DFT results

| compound | symmetry | system | theory | remark | gallium-69 hyperfine parameter along the principal axis of weakest coupling [MHz] | intermediate-magnitude principal value of the ⁶⁹Ga hyperfine tensor [MHz] | gallium-69 hyperfine parameter along the principal axis of strongest coupling [MHz] |
|---|---|---|---|---|---|---|---|
| wurtzite GaN | - | Ga(N), charge +3, spin 1/2, about Cs symmetry, nucleus: Ga with 3 N at 1.88 to 1.93 Å and 1 Ga at 2.38 Å, 2.38 Å from the atom with the most spin | HSE06 | this charge is never the stable one; the isotropic part lacks core polarization | 58.6 | 58.9 | 196 |
| β-Ga2O3 | #12 | Co(Ga), charge +1, spin 1/2, on the Ga site with 6 O at a mean 2.00 Å, about Cs symmetry, nucleus: Ga with 4 O at 1.82 to 1.90 Å, 3.3 Å from the atom with the most spin | HSE06 | the isotropic part lacks core polarization | 10.7 | 10.8 | 16.1 |